Crystal & Case & Theory & Remark & q$_{min}$ (lowest stable charge state) [e] \\
\hline
CuAu-ordered Ga$_{0.5}$Al$_{0.5}$As & Ni-for-Al substitution, ordered phase of the alloy & r²SCAN with HSE06 band edges & a charge may not be stable; this method missed its lab check & -2 \\